formula, system, theory, remark, result
"Si(100)-(2×1), with one H on each dimer atom", "reaction Si-H* + GeCl4 → Si-GeCl3* + HCl, 1.18 nm² cell", rev-vdW-DF2//r2SCAN+rVV10, r2SCAN+rVV10 missed its lab check on barriers; other bonds change too, activation barrier relative to the adsorbed state 1.45 eV; ΔE_TS (vs. separated reactants) 1.14 eV
amorphous SiO2 with a surface OH density of 4.1 nm⁻², "etch step (*O)SiF3 + PF3(g) → *OPF2 + SiF4(g) (PF3 breaking the last Si-O back bond; once the site has reacted with 2 HF), scission of the 1.60 Å bond at the Si with starting bonds Si-F 1.56, 1.57, 1.57 Å and Si-O 1.60 Å, in-plane cell area 1.45 nm²", HSE06-D3(BJ)//r2SCAN+rVV10, "r2SCAN+rVV10 missed its lab check on barriers; a higher saddle may lie on the way; one patch of a glass that a learned potential made; one site of one small amorphous model; the surface is metastable, as it has a lower form", "E_a (from the adsorbed state) 1.88 eV; transition state energy E_TS referenced to the free reactants 1.55 eV; ΔE‡_rev (adsorbed products → TS) 1.41 eV; effective barrier (largest energy rise from an earlier to a later state along the pathway, including desorption) 1.88 eV"